| Formula | Symmetry | System | Functional | Result |
|---|---|---|---|---|
| rock-salt ScN | - | +1.5% uniaxial strain parallel to [001] | optB88-vdW | lowest zone-centre optic mode frequency (negative when imaginary) 232.3 cm⁻¹ |
| Mg1 N2 Si1 | P3m1 | - | PBE+D3(BJ) | lowest zone-centre optic mode frequency (negative when imaginary) 204.2 cm⁻¹ |
| TiW | Cmmm | +3% biaxial strain in the (010) plane, other dimensions held | EAM (force field) | lowest zone-centre optic mode frequency (negative when imaginary) 88.84 cm⁻¹ |
| Bi1 Li1 Se2 | R-3m | - | GGA-PBEsol | lowest zone-centre optic mode frequency (negative when imaginary) 70.47 cm⁻¹ |
| Ac2 Ge1 Zn1 | Fm-3m | - | PET-OMat-S (machine-learned potential) | lowest zone-centre optic mode frequency (negative when imaginary) 87.98 cm⁻¹ |
| Ag1 Cl1 | P6₃mc | - | SCAN | lowest zone-centre optic mode frequency (negative when imaginary) 83.25 cm⁻¹ |
| Ag1 Cs1 Mo1 S4 | F-43m | - | GGA-PBEsol | lowest zone-centre optic mode frequency (negative when imaginary) -77.26 cm⁻¹ |
| ordered NiGe₀.₄Si₀.₆ | P4/mmm | - | GGA-PBEsol | lowest zone-centre optic mode frequency (negative when imaginary) -27.43 cm⁻¹ |
| Hf3 N4 | Fd-3m | - | GGA-PBE | lowest zone-centre optic mode frequency (negative when imaginary) 66.26 cm⁻¹; linear birefringence (e-ray index minus o-ray index) 0.000 |
| Cd2 Ge1 Li1 | F-43m | - | PET-OMAD-S (machine-learned potential) | lowest zone-centre optic mode frequency (negative when imaginary) 78.15 cm⁻¹ |
| GaAlAsSb | Pmm2 | -3% biaxial strain in the (001) plane, other dimensions held | GGA-PBE | lowest zone-centre optic mode frequency (negative when imaginary) 59.30 cm⁻¹ |
| YAsGa4Al2N8 | I-4m2 | - | PET-OMat-S (machine-learned potential) | lowest zone-centre optic mode frequency (negative when imaginary) 103.6 cm⁻¹ |
| Cu1 Sc1 Te2 | P3m1 | - | SevenNet-l3i5 (machine-learned potential) | lowest zone-centre optic mode frequency (negative when imaginary) 60.28 cm⁻¹ |
| ordered In₀.₅Ga₀.₅As | P3m1 | - | GFN1-xTB (tight binding) | lowest zone-centre optic mode frequency (negative when imaginary) 12.58 cm⁻¹ |
| ordered TiSi₀.₅Ge₀.₅ | C2/m | +2.4% (001) biaxial strain, out-of-plane dimension fixed | PET-MAD-S 1.6 (machine-learned potential) | lowest zone-centre optic mode frequency (negative when imaginary) 49.60 cm⁻¹ |
| C1 O4 Si1 | F-43m | - | MACE-MPA-0+D3(BJ) (machine-learned potential) | lowest zone-centre optic mode frequency (negative when imaginary) -208.8 cm⁻¹ |
| AlB2-type TiB₂ | P6/mmm | - | rev-vdW-DF2 | lowest zone-centre optic mode frequency (negative when imaginary) 514.0 cm⁻¹ |
| Ca1 Li2 O4 Si1 | P3₁21 | - | MACE-MPA-0 (machine-learned potential) | lowest zone-centre optic mode frequency (negative when imaginary) 97.83 cm⁻¹ |
| Al3 La1 Li2 | P6/mmm | - | MACE-MPA-0 (machine-learned potential) | lowest zone-centre optic mode frequency (negative when imaginary) 92.03 cm⁻¹ |
| NiAs-type SnCu | - | -1.5% uniaxial strain parallel to [0001] | PET-OMat-S (machine-learned potential) | lowest zone-centre optic mode frequency (negative when imaginary) 103.1 cm⁻¹ |
| Ge1 Os1 | P2₁3 | - | GGA-PBEsol | lowest zone-centre optic mode frequency (negative when imaginary) 94.92 cm⁻¹ |
| ordered In₀.₅Ga₀.₅P | P3m1 | biaxial ε∥ = +1.6%, (0001) plane | PET-OMat-S (machine-learned potential) | lowest zone-centre optic mode frequency (negative when imaginary) 61.88 cm⁻¹ |
| Pb1 S1 Se1 Sn1 | Pmm2 | +4.5% [010]/[100] shear strain | GGA-PBEsol | lowest zone-centre optic mode frequency (negative when imaginary) 29.59 cm⁻¹ |
| Nb1 O6 Pb2 Zr1 | P4mm | - | MACE-MPA-0 (machine-learned potential) | lowest zone-centre optic mode frequency (negative when imaginary) 29.02 cm⁻¹ |